Simulation summary

Compound & System & Functional & Remark & Result \\
\hline
SnO$_{2}$:Mo (P42/mnm, 2.08% of Sn sites, [Mo] = 5.7×10²⁰ cm⁻³) & periodic array of neutral dopants, at the undoped r2SCAN lattice, no spin-orbit coupling & DFT-r2SCAN & not checked against measurements; dopant states pin the Fermi level, so the carrier count is an estimate & E$_{F}$ − E$_{C}$ (rigid-band approximation, undoped host at the same electron concentration) 0.333 eV; electronic density of states at E$_{F}$ from the undoped band structure, rigidly filled with the same number of conduction electrons 5.1e+20 per eV per cm³ \\
P-doped Ge (Fd-3m, 3.12 at.% substitutional P, 1.4×10²¹ cm⁻³) & periodic array of neutral dopants, at the undoped r2SCAN lattice, no spin-orbit coupling, conduction band edge taken at L & TASK on r2SCAN geometries & not checked against measurements & E$_{F}$ − E$_{C}$ (rigid-band approximation, undoped host at the same electron concentration) 0.564 eV; electronic density of states at E$_{F}$ from the undoped band structure, rigidly filled with the same number of conduction electrons 6.5e+21 per eV per cm³ \\
InP (space group F-43m) doped with Te to 1.2×10²¹ cm⁻³ (6.25% substitution of P) & periodic array of neutral dopants, at the undoped r2SCAN+rVV10 lattice, no spin-orbit coupling & LAK on r2SCAN geometries & not checked against measurements; the sampled k-points may miss some valleys & E$_{F}$ − E$_{C}$ (undoped host with the same number of electrons in jellium) 0.907 eV \\
bismuth-doped Si$_{3}$Ge (P-4m2) containing 7.5×10²⁰ cm⁻³ of substitutional Bi_Ge (6.25% of that sublattice) & ordered alloy, periodic array of neutral dopants, at the undoped r2SCAN lattice, no spin-orbit coupling & LAK on r2SCAN geometries & not checked against measurements; the sampled k-points may miss some valleys & E$_{F}$ − E$_{C}$ 0.495 eV \\
GaN (space group P63mc) with 2.08% Te occupancy of the N sites (9.2×10²⁰ Te atoms per cm³) & periodic array of neutral dopants, at the undoped r2SCAN lattice, no spin-orbit coupling & DFT-r2SCAN & not checked against measurements & E$_{F}$ − E$_{C}$ (undoped host with the same number of electrons in jellium) 1.177 eV \\
ZnO (space group P63mc) with 2.08% Mo occupancy of the Zn sites (8.8×10²⁰ Mo atoms per cm³) & periodic array of neutral dopants, at the undoped r2SCAN lattice, no spin-orbit coupling & TASK on r2SCAN geometries & not checked against measurements; the Fermi level is uncertain & E$_{F}$ − E$_{C}$ 1.380 eV \\
rhombohedral InGaZnO$_{4}$ (R3m) with Si substituting for 25% of the In (3.1×10²¹ dopants per cm³) & crystal with Ga and Zn in separate layers, periodic array of neutral dopants, at the undoped r2SCAN lattice, no spin-orbit coupling & LAK on r2SCAN geometries & not checked against measurements & E$_{F}$ − E$_{C}$ (rigid-band approximation, undoped host at the same electron concentration) 1.952 eV; electronic density of states at E$_{F}$ from the undoped band structure, rigidly filled with the same number of conduction electrons 3.4e+21 per eV per cm³ \\
InGaZnO$_{4}$ (R3m) with [Ta_Ga] = 7.7×10²⁰ cm⁻³ (6.25% of all Ga sites) & crystal with Ga and Zn in separate layers, periodic array of neutral dopants, at the undoped r2SCAN lattice, no spin-orbit coupling & DFT-r2SCAN & not checked against measurements & E$_{F}$ − E$_{C}$ (rigid-band approximation, undoped host at the same electron concentration) 1.415 eV; electronic density of states at E$_{F}$ from the undoped band structure, rigidly filled with the same number of conduction electrons 2.2e+21 per eV per cm³ \\
diamond-structure Ge (Fd-3m) in which Sb replaces 0.463% of the atoms (N_Sb = 2.0×10²⁰ cm⁻³) & periodic array of neutral dopants, at the undoped r2SCAN lattice, no spin-orbit coupling, conduction band edge taken at L & DFT-r2SCAN & not checked against measurements; the sampled k-points may miss some valleys & E$_{F}$ − E$_{C}$ 0.210 eV \\
GaAs (F-43m) with Se on 1.56% of the As sites (3.4×10²⁰ cm⁻³) & periodic array of neutral dopants, at the undoped r2SCAN lattice, no spin-orbit coupling & TASK on r2SCAN geometries & not checked against measurements; the sampled k-points may miss some valleys & E$_{F}$ − E$_{C}$ 0.566 eV \\
β-Ga$_{2}$O$_{3}$ (space group C2/m) doped with 1.6×10²¹ cm⁻³ F (2.78% substitution on the O sublattice) & periodic array of neutral dopants, site beside 3 Ga (1 of them tetrahedral), at the undoped r2SCAN lattice, site symmetry m, no spin-orbit coupling & LAK on r2SCAN geometries & not checked against measurements; another form is close in energy, and other methods may prefer it & E$_{F}$ − E$_{C}$ 1.324 eV \\
InAs (F-43m) with Ge on 3.7% of the In sites (6.6×10²⁰ cm⁻³) & periodic array of neutral dopants, at the undoped r2SCAN+rVV10 lattice, no spin-orbit coupling & DFT-r2SCAN & not checked against measurements; the sampled k-points may miss some valleys & E$_{F}$ − E$_{C}$ (undoped host with the same number of electrons in jellium) 1.343 eV \\
ZnO (space group P63mc) with 1.39% F occupancy of the O sites (5.9×10²⁰ F atoms per cm³) & periodic array of neutral dopants, at the undoped r2SCAN lattice, no spin-orbit coupling & TASK on r2SCAN geometries & not checked against measurements & E$_{F}$ − E$_{C}$ (rigid-band approximation, undoped host at the same electron concentration) 0.789 eV; electronic density of states at E$_{F}$ from the undoped band structure, rigidly filled with the same number of conduction electrons 1.4e+21 per eV per cm³ \\
Si$_{3}$Ge in the P-4m2 structure with phosphorus substituting for 4.17% of the silicon (1.5×10²¹ dopant atoms per cm³) & ordered alloy, periodic array of neutral dopants, site beside 4 Si, at the undoped r2SCAN lattice, site symmetry -42m, no spin-orbit coupling & TASK on r2SCAN geometries & not checked against measurements; another form is close in energy, and other methods may prefer it; the sampled k-points may miss some valleys & E$_{F}$ − E$_{C}$ (undoped host with the same number of electrons in jellium) 0.622 eV \\
bulk ZnO (P63mc) in which lanthanum occupies 2.78% of the zinc positions (impurity density 1.2×10²¹ cm⁻³) & periodic array of neutral dopants, at the undoped r2SCAN lattice, no spin-orbit coupling & TASK on r2SCAN geometries & not checked against measurements & E$_{F}$ − E$_{C}$ 1.112 eV \\
GaAs (space group F-43m) doped with Te to 1.4×10²¹ cm⁻³ (6.25% substitution of As) & periodic array of neutral dopants, at the undoped r2SCAN lattice, no spin-orbit coupling & HSE06 on r2SCAN geometries & not checked against measurements; the sampled k-points may miss some valleys & E$_{F}$ − E$_{C}$ 0.792 eV \\
β-Ga2O3 (C2/m) with Sn on 2.5% of the Ga sites (9.5×10²⁰ cm⁻³) & periodic array of neutral dopants, site beside 6 O, at the undoped r2SCAN lattice, no spin-orbit coupling & LAK on r2SCAN geometries & not checked against measurements & E$_{F}$ − E$_{C}$ (rigid-band approximation, undoped host at the same electron concentration) 1.024 eV; electronic density of states at E$_{F}$ from the undoped band structure, rigidly filled with the same number of conduction electrons 1.7e+21 per eV per cm³ \\
GaN (space group P63mc) with 1.39% Se occupancy of the N sites (6.1×10²⁰ Se atoms per cm³) & periodic array of neutral dopants, at the undoped r2SCAN lattice, no spin-orbit coupling & LAK on r2SCAN geometries & not checked against measurements & E$_{F}$ − E$_{C}$ (rigid-band approximation, undoped host at the same electron concentration) 0.929 eV; electronic density of states at E$_{F}$ from the undoped band structure, rigidly filled with the same number of conduction electrons 1.3e+21 per eV per cm³ \\
In2O3 (Ia-3) with H on 4.17% of the O sites (1.9×10²¹ cm⁻³) & periodic array of neutral dopants, at the undoped r2SCAN lattice, no spin-orbit coupling & TASK on r2SCAN geometries & not checked against measurements & E$_{F}$ − E$_{C}$ (rigid-band approximation, undoped host at the same electron concentration) 1.593 eV; electronic density of states at E$_{F}$ from the undoped band structure, rigidly filled with the same number of conduction electrons 2.4e+21 per eV per cm³ \\
heavily phosphorus-doped 3C-SiC (F-43m) with 1.56% carbon-site substitution (7.6×10²⁰ cm⁻³) & periodic array of neutral dopants, at the undoped r2SCAN lattice, no spin-orbit coupling & HSE06 on r2SCAN geometries & not checked against measurements & E$_{F}$ − E$_{C}$ 0.417 eV \\
monoclinic Ga$_{2}$O$_{3}$ (β phase, C2/m) with a substitutional H density of 9.5×10²⁰/cm³ (1.67% of the O lattice sites) & periodic array of neutral dopants, site beside 3 Ga (1 of them tetrahedral), at the undoped r2SCAN lattice, site symmetry m, no spin-orbit coupling & HSE06 on r2SCAN geometries & not checked against measurements; another form is close in energy, and other methods may prefer it & E$_{F}$ − E$_{C}$ (undoped host with the same number of electrons in jellium) 1.071 eV \\
3C-SiC:Te (F-43m, [Te] = 3.0×10²¹ cm⁻³, 6.25% of C sites) & periodic array of neutral dopants, at the undoped r2SCAN lattice, no spin-orbit coupling & TASK on r2SCAN geometries & not checked against measurements & E$_{F}$ − E$_{C}$ (undoped host with the same number of electrons in jellium) 1.538 eV \\
rhombohedral InGaZnO$_{4}$ (R3m) with Zr substituting for 11.1% of the Zn (1.4×10²¹ dopants per cm³) & crystal with Ga and Zn in separate layers, periodic array of neutral dopants, at the undoped r2SCAN lattice, no spin-orbit coupling & LAK on r2SCAN geometries & not checked against measurements & E$_{F}$ − E$_{C}$ (rigid-band approximation, undoped host at the same electron concentration) 1.848 eV; electronic density of states at E$_{F}$ from the undoped band structure, rigidly filled with the same number of conduction electrons 3.1e+21 per eV per cm³ \\
hexagonal SiC (4H, P6₃mc) containing 3.8×10²⁰ As atoms/cm³ in place of 0.781% of the C atoms & periodic array of neutral dopants, site beside 4 Si (hexagonal), at the undoped r2SCAN lattice, site symmetry 3m, no spin-orbit coupling & TASK on r2SCAN geometries & not checked against measurements; another form is close in energy, and other methods may prefer it & E$_{F}$ − E$_{C}$ (undoped host with the same number of electrons in jellium) 0.246 eV \\